{"formula": "gaseous ZnMeF", "case": "name: fluoro(methyl)zinc", "xc": "G0W0@ωB97X-D3(BJ)//ωB97X-D3(BJ)", "remark": "not checked against measurements", "negative of the energy of occupied level 2 relative to vacuum, counted from the highest, degenerate levels grouped [eV]": 13.1, "negative of the energy of occupied level 3 relative to vacuum, counted from the highest, degenerate levels grouped [eV]": 13.9, "negative of the energy of occupied level 4 relative to vacuum, counted from the highest, degenerate levels grouped [eV]": 14.4, "negative of the energy of occupied level 5 relative to vacuum, counted from the highest, degenerate levels grouped [eV]": 17.8, "negative of the energy of occupied level 6 relative to vacuum, counted from the highest, degenerate levels grouped [eV]": 17.9, "negative of the energy of occupied level 7 relative to vacuum, counted from the highest, degenerate levels grouped [eV]": 22.6}
{"formula": "gaseous Zn(SH)2", "case": "name: bis(sulfanyl)zinc", "xc": "G0W0@ωB97X-D3(BJ)//ωB97X-D3(BJ)", "remark": "not checked against measurements", "negative of the energy of occupied level 2 relative to vacuum, counted from the highest, degenerate levels grouped [eV]": 10.8, "negative of the energy of occupied level 3 relative to vacuum, counted from the highest, degenerate levels grouped [eV]": 12.1, "negative of the energy of occupied level 4 relative to vacuum, counted from the highest, degenerate levels grouped [eV]": 14.0, "negative of the energy of occupied level 5 relative to vacuum, counted from the highest, degenerate levels grouped [eV]": 14.1, "negative of the energy of occupied level 6 relative to vacuum, counted from the highest, degenerate levels grouped [eV]": 18.0, "negative of the energy of occupied level 7 relative to vacuum, counted from the highest, degenerate levels grouped [eV]": 22.2}
{"formula": "gaseous GaPhCl2", "case": "name: dichloro(phenyl)gallium", "xc": "G0W0@ωB97X-D3(BJ)//ωB97X-D3(BJ)", "remark": "not checked against measurements", "negative of the energy of occupied level 2 relative to vacuum, counted from the highest, degenerate levels grouped [eV]": 10.9, "negative of the energy of occupied level 3 relative to vacuum, counted from the highest, degenerate levels grouped [eV]": 11.6, "negative of the energy of occupied level 4 relative to vacuum, counted from the highest, degenerate levels grouped [eV]": 12.2, "negative of the energy of occupied level 5 relative to vacuum, counted from the highest, degenerate levels grouped [eV]": 12.3, "negative of the energy of occupied level 6 relative to vacuum, counted from the highest, degenerate levels grouped [eV]": 12.7, "negative of the energy of occupied level 7 relative to vacuum, counted from the highest, degenerate levels grouped [eV]": 13.0}
{"formula": "gaseous SnEt4", "case": "name: tetraethyltin", "xc": "G0W0@ωB97X-D3(BJ)//ωB97X-D3(BJ)", "remark": "not checked against measurements", "negative of the energy of occupied level 2 relative to vacuum, counted from the highest, degenerate levels grouped [eV]": 12.3, "negative of the energy of occupied level 3 relative to vacuum, counted from the highest, degenerate levels grouped [eV]": 12.5, "negative of the energy of occupied level 4 relative to vacuum, counted from the highest, degenerate levels grouped [eV]": 12.7, "negative of the energy of occupied level 5 relative to vacuum, counted from the highest, degenerate levels grouped [eV]": 12.8, "negative of the energy of occupied level 6 relative to vacuum, counted from the highest, degenerate levels grouped [eV]": 13.1, "negative of the energy of occupied level 7 relative to vacuum, counted from the highest, degenerate levels grouped [eV]": 14.4}